Simulation summary

LuAgV4O12 (space group P-1, #2), Vac_O⁰ (site 6 of 6), 36-atom simulation cell by B3LYP (remark: doubtful) → computed maximum bandgap in the neighbourhood of the Fermi energy 2.074 eV